vapor-phase ligand metathesis of IrF6 with Al(CH3)2Cl giving IrClF5 and Al(CH3)2F by ωB97M-V//ωB97X-D3(BJ) => quantum tunnelling correction factor at 100 °C from the Eckart model for the highest transition state 1, quantum tunnelling correction factor at 200 °C from the Eckart model for the highest transition state 1, quantum tunnelling correction factor at 300 °C from the Eckart model for the highest transition state 1, quantum tunnelling correction factor at 400 °C from the Eckart model for the highest transition state 1
the gas-phase reaction CH3CH2SH + Si(OH)(OSiH3)3 → H2O + Si(OSiH3)3(SCH2CH3), second reactant: a molecular model of a lone silanol; surface modeled: silica by ωB97M-V//ωB97X-D3(BJ) => quantum tunnelling correction factor at 100 °C from the Eckart model for the highest transition state 1.4, quantum tunnelling correction factor at 200 °C from the Eckart model for the highest transition state 1.2, quantum tunnelling correction factor at 300 °C from the Eckart model for the highest transition state 1.1, quantum tunnelling correction factor at 400 °C from the Eckart model for the highest transition state 1.1
gas-phase reaction Ta((CH3)3CN)(N(CH3)2)3 + NH3 → Ta((CH3)3CNH)(N(CH3)2)3(NH2) by ωB97M-V//ωB97X-D3(BJ) => quantum tunnelling correction factor at 100 °C from the Eckart model for the highest transition state 7.2, quantum tunnelling correction factor at 200 °C from the Eckart model for the highest transition state 3.1, quantum tunnelling correction factor at 300 °C from the Eckart model for the highest transition state 2.1, quantum tunnelling correction factor at 400 °C from the Eckart model for the highest transition state 1.7
abstraction reaction Ga(CH3)3 + CH3 → Ga(CH2)(CH3)2 + CH4 in the gas phase by ωB97M-V//ωB97X-D3(BJ) => quantum tunnelling correction factor at 100 °C from the Eckart model for the highest transition state 9.8, quantum tunnelling correction factor at 200 °C from the Eckart model for the highest transition state 3.7, quantum tunnelling correction factor at 300 °C from the Eckart model for the highest transition state 2.4, quantum tunnelling correction factor at 400 °C from the Eckart model for the highest transition state 1.9
gas-phase reaction Al(CH3CH(CH3)O)(CH3)2 + SiH3NHSiH3 → Al(CH3CH(CH3)O)(N(SiH3)2)(CH3) + CH4, second reactant: a molecular model of an imide bridge; surface modeled: silicon nitride by ωB97M-V//ωB97X-D3(BJ) => quantum tunnelling correction factor at 100 °C from the Eckart model for the highest transition state 3.7, quantum tunnelling correction factor at 200 °C from the Eckart model for the highest transition state 2.3, quantum tunnelling correction factor at 300 °C from the Eckart model for the highest transition state 1.7, quantum tunnelling correction factor at 400 °C from the Eckart model for the highest transition state 1.5
gas-phase abstraction Ir(MeCp)(cod) + H → Ir(cyclo[C(CH2)CHCHCHCH])(cod) + H2, cod: 1,5-cyclooctadiene by ωB97M-V//ωB97X-D3(BJ) => quantum tunnelling correction factor at 100 °C from the Eckart model for the highest transition state 4.7, quantum tunnelling correction factor at 200 °C from the Eckart model for the highest transition state 2.5, quantum tunnelling correction factor at 300 °C from the Eckart model for the highest transition state 1.9, quantum tunnelling correction factor at 400 °C from the Eckart model for the highest transition state 1.6
vapor-phase ligand metathesis of IrF6 with BCl3 giving IrClF5 and BCl2F by ωB97M-V//ωB97X-D3(BJ) => quantum tunnelling correction factor at 100 °C from the Eckart model for the highest transition state 1, quantum tunnelling correction factor at 200 °C from the Eckart model for the highest transition state 1, quantum tunnelling correction factor at 300 °C from the Eckart model for the highest transition state 1, quantum tunnelling correction factor at 400 °C from the Eckart model for the highest transition state 1
the gas-phase reaction Hf(CH3O)(MeCp)2(CH3) + C6H5OH → Hf(OC6H5)(CH3O)(MeCp)(CH3) + MeCpH, second reactant: a molecular model of a phenolic hydroxyl; surface modeled: an oxidised carbon mask, or a resist; MeCpH: 1-methylcyclopentadiene by ωB97M-V//ωB97X-D3(BJ) => quantum tunnelling correction factor at 100 °C from the Eckart model for the highest transition state 2.9, quantum tunnelling correction factor at 200 °C from the Eckart model for the highest transition state 1.9, quantum tunnelling correction factor at 300 °C from the Eckart model for the highest transition state 1.5, quantum tunnelling correction factor at 400 °C from the Eckart model for the highest transition state 1.4
vapor-phase ligand metathesis of SiHCl3 with Al(C2H5)3 giving SiCl3CH2CH3 and AlH(C2H5)2 by ωB97M-V//ωB97X-D3(BJ) => quantum tunnelling correction factor at 100 °C from the Eckart model for the highest transition state 1, quantum tunnelling correction factor at 200 °C from the Eckart model for the highest transition state 1, quantum tunnelling correction factor at 300 °C from the Eckart model for the highest transition state 1, quantum tunnelling correction factor at 400 °C from the Eckart model for the highest transition state 1
the gas-phase abstraction YCl3 + H → YCl2 + HCl by ωB97M-V//ωB97X-D3(BJ) => quantum tunnelling correction factor at 100 °C from the Eckart model for the highest transition state 1, quantum tunnelling correction factor at 200 °C from the Eckart model for the highest transition state 1, quantum tunnelling correction factor at 300 °C from the Eckart model for the highest transition state 1, quantum tunnelling correction factor at 400 °C from the Eckart model for the highest transition state 1
SiH2Cl2 + Si2Cl6 → SiHCl2SiCl3 + SiHCl3 (silylation, gas phase) by ωB97M-V//ωB97X-D3(BJ) => quantum tunnelling correction factor at 100 °C from the Eckart model for the highest transition state 1, quantum tunnelling correction factor at 200 °C from the Eckart model for the highest transition state 1, quantum tunnelling correction factor at 300 °C from the Eckart model for the highest transition state 1, quantum tunnelling correction factor at 400 °C from the Eckart model for the highest transition state 1
vapor-phase ligand metathesis of InF3 with Si2H6 giving InHF2 and SiH3SiH2F by ωB97M-V//ωB97X-D3(BJ) => quantum tunnelling correction factor at 100 °C from the Eckart model for the highest transition state 1, quantum tunnelling correction factor at 200 °C from the Eckart model for the highest transition state 1, quantum tunnelling correction factor at 300 °C from the Eckart model for the highest transition state 1, quantum tunnelling correction factor at 400 °C from the Eckart model for the highest transition state 1
vapor-phase ligand metathesis of ZrCl4 with SiH2I2 giving ZrCl3I and SiH2ClI by ωB97M-V//ωB97X-D3(BJ) => quantum tunnelling correction factor at 100 °C from the Eckart model for the highest transition state 1, quantum tunnelling correction factor at 200 °C from the Eckart model for the highest transition state 1, quantum tunnelling correction factor at 300 °C from the Eckart model for the highest transition state 1, quantum tunnelling correction factor at 400 °C from the Eckart model for the highest transition state 1
the gas-phase reaction MoOF4 + Si(OH)(CH3)(OSiH3)2 → MoO(OSi(CH3)(OSiH3)2)F3 + HF, second reactant: a molecular model of a silanol beside a methyl; surface modeled: a low-k organosilicate by ωB97M-V//ωB97X-D3(BJ) (ωB97X-V for some structures) => quantum tunnelling correction factor at 100 °C from the Eckart model for the highest transition state 1, quantum tunnelling correction factor at 200 °C from the Eckart model for the highest transition state 1, quantum tunnelling correction factor at 300 °C from the Eckart model for the highest transition state 0.99, quantum tunnelling correction factor at 400 °C from the Eckart model for the highest transition state 0.98
the gas-phase silylation SiH3N(CH3)2 + SiH4 → CH3N(CH3)SiH2SiH3 + H2 by ωB97M-V//ωB97X-D3(BJ) => quantum tunnelling correction factor at 100 °C from the Eckart model for the highest transition state 3.1, quantum tunnelling correction factor at 200 °C from the Eckart model for the highest transition state 1.9, quantum tunnelling correction factor at 300 °C from the Eckart model for the highest transition state 1.5, quantum tunnelling correction factor at 400 °C from the Eckart model for the highest transition state 1.3
the gas-phase reaction H2O + cyclo[NHSiH2NHSiH2] → NH2SiH2NHSiH2OH, second reactant: a molecular model of a silazane ring of two Si; surface modeled: silicon nitride by ωB97M-V//ωB97X-D3(BJ) => quantum tunnelling correction factor at 100 °C from the Eckart model for the highest transition state 1.2, quantum tunnelling correction factor at 200 °C from the Eckart model for the highest transition state 1.1, quantum tunnelling correction factor at 300 °C from the Eckart model for the highest transition state 1.1, quantum tunnelling correction factor at 400 °C from the Eckart model for the highest transition state 1